DFT results

When rhombohedral Zn15Ag2Mg2 [R-3m] is calculated with r²SCAN, the mean Bader basin volume (Mg) is 7.2 Å³, the mean Bader basin volume (Ag) is 20.0 Å³ and the mean Bader basin volume (Zn) is 16.0 Å³.

When Y6As3PSe2 [C2/m] is calculated with r²SCAN, the absorption of a small sphere in water (400 to 700 nm) is 8.5 μm²/μm³ and the absorption of a small sphere in water (700 to 1350 nm) is 18 μm²/μm³.